When Be on B's site next to a vacancy of B in h-BN (P63/mmc) (at the measured lattice, charge -1, spin 1/2, about C1 symmetry, nucleus: B with 3 N at 1.39 to 1.44 Å, 1.41 Å from the atom with the most spin) is calculated with DD-PBE0 on HSE06 geometries, the isotropic component of the boron-11 hyperfine interaction is -12.3 MHz, the axial part b of the boron-11 hyperfine tensor (where A∥ = a + 2b) is 5.85 MHz, the ¹¹B nuclear quadrupole coupling eQV_zz/h is 3.70 MHz and the site spin magnetisation (Voronoi-cell integration) is 0.004 electrons.